Computed values

| Compound | Symmetry | Case | Method | Density of states within about 0.2 eV of the Fermi level [states/eV per atom] |
|---|---|---|---|---|
| NbSSe | P3m1, No. 156 | cell parameters taken from MoSSe | MGGAC | 0.841 |